Simulation summary

Formula; Space group; Functional; Result
Mg4As3; I-43d; r²SCAN; Mg–As nearest-neighbor distance 2.76 Å
Hf2Ta2Ru; I4/mmm; r²SCAN; bulk modulus B 171 GPa